DFT results

Crystal	Space group	Method	Result
monoclinic BaP₂	Pc, No. 7	r²SCAN+rVV10	mean Bader charge (Ba) 1.37 e; mean Bader charge (P) -0.69 e
tetragonal Ga₂IrOsNb₂Li₂	P4̄m2, No. 115	r2SCAN	mean Bader charge (Li) 0.83 e; mean Bader charge (Nb) 1.09 e; mean Bader charge (Os) -1.84 e; mean Bader charge (Ir) -1.98 e; mean Bader charge (Ga) -0.01 e